Computed values

| Crystal | Case | Method | Remark | Fermi level, counted upwards from the conduction band minimum, at which the ion takes two electrons and parts into a neutral O vacancy and a distant ion (charge +1) [eV] |
|---|---|---|---|---|
| low-density amorphous InGaZnO4 (4.75 g/cm³) with one O atom replaced by F | host O site with Ga/Zn/In/In neighbours originally at 1.88/2.01/2.26/2.45 Å | HSE06 (relaxed in HSE06) | a learned potential made the glass; not checked against measurements; one site in one model; includes a lasting rearrangement of the glass | 0.52 |